Computed values

Compound	Space group	System	Functional	Holes' deformation potential [eV]
orthorhombic Mg2HgTe3	Fdd2, orthorhombic	temperature: 900, bands: hse06, carriers: holes, doping: 19	strained cells' levels (r²SCAN, without spin-orbit coupling)	1.4
monoclinic Au2SbAsTe2	Cc, monoclinic	temperature: 600, bands: hse06, carriers: holes, doping: 19	strained cells' levels (r²SCAN, without spin-orbit coupling)	2.2
orthorhombic Cu3Au3Nb2Se8	P222, orthorhombic	-	strained cells' levels (r²SCAN, without spin-orbit coupling)	1.0
tetragonal AuAlTe2	I-42d, tetragonal	temperature: 600, bands: hse06, carriers: holes, doping: 19	strained cells' levels (r²SCAN, without spin-orbit coupling)	1.7
cubic Hf3N4	I-43d	-	strained cells' levels (r²SCAN, without spin-orbit coupling)	3.8
rhombohedral Pt4Ge3Sb2Te3	R3, rhombohedral	temperature: 300, bands: hse06, carriers: holes, doping: 19	strained cells' levels (r²SCAN, without spin-orbit coupling)	2.3
rhombohedral Zr7I6Br8	R3, rhombohedral	temperature: 900, bands: hse06, carriers: holes, doping: 19	strained cells' levels (r²SCAN, without spin-orbit coupling)	0.6
CsCu3O2	P-3m1	temperature: 300, bands: hse06, carriers: holes, doping: 19	strained cells' levels (r²SCAN, without spin-orbit coupling)	1.0
tetragonal Ag2BeGeTe4	I-4, tetragonal	temperature: 900, bands: hse06, carriers: holes, doping: 19	strained cells' levels (r²SCAN, without spin-orbit coupling)	2.4
rhombohedral Cs2Pd3SnSe6	R-3m, rhombohedral	temperature: 300, bands: hse06, carriers: holes, doping: 19	strained cells' levels (r²SCAN, without spin-orbit coupling)	0.6
triclinic Y2Sc2Te2Se3S2	P-1, triclinic	temperature: 600, bands: hse06, carriers: holes, doping: 19	strained cells' levels (r²SCAN, without spin-orbit coupling)	6.8
half-Heusler TaCoSn	-	temperature: 900, bands: hse06, carriers: holes, doping: 19	strained cells' levels (r²SCAN, without spin-orbit coupling)	1.4
monoclinic CuAgP4	P21/c, monoclinic	temperature: 600, bands: hse06, carriers: holes, doping: 19	strained cells' levels (r²SCAN, without spin-orbit coupling)	2.1
trigonal CsAu3S2	P-3m1, trigonal	temperature: 900, bands: hse06, carriers: holes, doping: 19	strained cells' levels (r²SCAN, without spin-orbit coupling)	2.7
hexagonal CdI	P63/mmc, hexagonal	temperature: 600, bands: hse06, carriers: holes, doping: 19	strained cells' levels (r²SCAN, without spin-orbit coupling)	2.2
NiAs-type MgTe	-	-	strained cells' levels (r²SCAN, without spin-orbit coupling)	3.5